Simulation summary

With r2SCAN+rVV10, we obtain for SnMo2O7 (Pnma) a density of 6.01 g/cm³, an energy above competing phases of 35 meV/atom, a cohesive energy of 5.58 eV/atom and a states at Fermi level of 0.30 per eV per atom.

With r2SCAN+rVV10, we obtain for Rh<sub>2</sub>OS<sub>2</sub> (Ibca, No. 73) a density of 6.52 g/cm³, an energy above competing phases of 243 meV/atom and a cohesive energy of 4.65 eV/atom.

With r2SCAN, we obtain for Zn<sub>2</sub>SiO<sub>4</sub> (I4/mmm, No. 139) (no spin) a density of 5.76 g/cm³ and a cohesive energy of 4.52 eV/atom. When Zn2SiO4 (willemite, R-3) is measured, the density is 4 g/cm³ (specific gravity of mineral).

Calculations on HfAl<sub>2</sub>N<sub>3</sub> (R-3m, No. 166) with r2SCAN yield a density of 6.41 g/cm³, an energy above competing phases of 617 meV/atom, a cohesive energy of 5.76 eV/atom and a states at Fermi level of 0.18 per eV per atom.

Calculations on LaCmAu2 (P63/mmc) with r2SCAN yield a density of 11.22 g/cm³, an energy above competing phases of 125 meV/atom, a cohesive energy of 4.37 eV/atom and a states at Fermi level of 0.89 per eV per atom.

Calculations on Ti2O3 (Im-3m) with r2SCAN yield a density of 4.32 g/cm³, an energy above competing phases of 76 meV/atom, a cohesive energy of 6.65 eV/atom and a states at Fermi level of 0.46 per eV per atom. Experimentally, Ti2O3 (R-3c) has a cohesive energy of 6.641 eV per atom (heats of formation). Experimentally, Ti2O3 (corundum type, R-3c) has a density of 4486 kg/m³, or 4.486 g/cm³.

Calculations on SnAl<sub>2</sub>As<sub>2</sub> (P2<sub>1</sub>/c, No. 14) with r2SCAN+rVV10 yield a density of 4.44 g/cm³, an energy above competing phases of 65 meV/atom, a cohesive energy of 3.84 eV/atom and a states at Fermi level of 0.10 per eV per atom.

Calculations on ZrCrCoO<sub>5</sub> (P2<sub>1</sub>/c, No. 14) with r2SCAN+U yield a density of 5.77 g/cm³ and an energy above competing phases of 77 meV/atom.

With r2SCAN, we obtain for CuSiO (P222<sub>1</sub>, No. 17) a density of 4.58 g/cm³, an energy above competing phases of 564 meV/atom, a cohesive energy of 4.78 eV/atom and a states at Fermi level of 0.16 per eV per atom.

Calculations on Y<sub>4</sub>Ge (I4<sub>1</sub>/amd, No. 141) with r2SCAN yield a density of 4.59 g/cm³, an energy above competing phases of 175 meV/atom, a cohesive energy of 4.39 eV/atom and a states at Fermi level of 0.93 per eV per atom.

With r2SCAN, we obtain for Ir<sub>2</sub>Ba (P4<sub>3</sub>32, No. 212) a density of 11.30 g/cm³, a cohesive energy of 5.79 eV/atom and a states at Fermi level of 0.551 per eV per atom.

Calculations on cristobalite-like BPO<sub>4</sub> with r2SCAN yield a density of 2.79 g/cm³, an energy above competing phases of -180 meV/atom and a cohesive energy of 5.94 eV/atom. In the lab, it shows a density of 2.81 g/cm³.